crystal	symmetry	method	remark	result	experiment
FeAs2	I4/mcm	TM	-	electronic DOS in a window of about ±0.2 eV centered on the Fermi energy 0.606 states/eV per atom	-
Zr2TiMnAl3	P6mm	PBEsol	-	c13 59.04 GPa; c33 208.6 GPa; c44 80.00 GPa; highest Gamma-point phonon wavenumber of the calculated cell 489.8 cm⁻¹; highest spin moment of any atom 1.999 Bohr magnetons; ν_VRH 0.208	-
Y3Au2CuAl3	P-62m	HISS	-	calculated band gap 0.0 eV	-
Mo3Mn	Cmmm	HSE06	doubtful	formation energy from the elements 0.2 eV/atom	-
wurtzite ZnTe	P63mc	PBEsol on HSE06 bands with spin–orbit coupling	-	isotropically averaged electron mobility μ_e at 300 K 1200 cm²/Vs; mobility of electrons within the basal plane at T = 300 K 1121 cm²/Vs; μ_n (∥ c, T = 300 K) 1356 cm²/Vs; μ_p at 300 K (isotropic average) 149.6 cm²/Vs; μ_h,ab (300 K) 178.5 cm²/Vs; out-of-plane (c-axis) hole mobility at 300 K 91.55 cm²/Vs	ZnTe (F-43m): electron mobility 350 cm²/(V s), hole mobility 0.01 m²/(V s) (300 K, p-type), hole mobility 100 cm²/(V s) (298 K); ZnTe (zinc blende, F-43m): hole mobility 100 cm²/(V s) (approximate); ZnTe (zincblende, F-43m): electron mobility 340 cm²/(V s) (300 K, intrinsic)
AgSnSb2	Cmmm	HSE06	without LO-TO splitting	highest optical phonon frequency at Γ 130 cm⁻¹	-
VTaGe4	C2/m	PBEsol	-	electronic DOS in a window of about ±0.2 eV centered on the Fermi energy 0.352 states/eV per atom	-
SrRhGa3	I4mm	r2SCAN	-	ρ_calc 6.575 g/cm3; average distance from each atom to its closest neighbor 2.635 angstrom; lattice parameter along the a axis 4.366 angstrom; unit-cell edge length c 10.59 angstrom; Rh-site bond length averaged over the 5 nearest neighbours 2.487 angstrom	-
zinc-blende ZnSe	F-43m	RS-DDH	-	calculated band gap 2.3 eV	band gap 2.58 eV (sphalerite, at Γ)
HgCd3ZnTe5	R3m	SOGGA	doubtful: the gap is so narrow that the bands may be inverted	electron band mass 0.03 m_0	-
LuAgSe2	P2/m	r2SCAN	-	ρ_calc 7.200 g/cm3; average distance from each atom to its closest neighbor 2.671 angstrom; lattice parameter along the a axis 7.029 angstrom; unit-cell edge length b 4.097 angstrom; unit-cell edge length c 7.061 angstrom; lattice parameter β (conventional cell) 90.89 deg	LuAgSe2 (orthorhombic, AgErSe2 type, P212121): density 7.64 g/cm³ (X-ray density)
Co5Li	P4/mmm	PBEsol+DMFT	-	largest persistent d-electron local moment in the paramagnet 1.026 Bohr magnetons; max. instantaneous d moment 1.676 Bohr magnetons; quasiparticle mass enhancement 1/Z 2.666	-